Calculated properties

PBEsol run on Mn2IrAu [P4/mmm], (110) surface, 4.0 Å film (remark: not the ground state) finished: computed E_gap = 0.00 eV
PBE run on Mo5W2, (001) thin film, parent-cubic {411} orientation, thickness of about 10 Å, with replacement of the outermost molybdenum by tantalum finished: computed E_gap = 0.00 eV
PBE run on wurtzite MgTe [P63mc], (10-10) surface, 7.9 Å film finished: computed E_gap = 2.54 eV; vs experimental value: bulk MgTe (β, wurtzite, P63mc): band gap 3.49 eV (direct)
PBEsol run on NiRu [R-3m, rhombohedral], (11-20) facet, 6.5 Å thick film finished: computed E_gap = 0.00 eV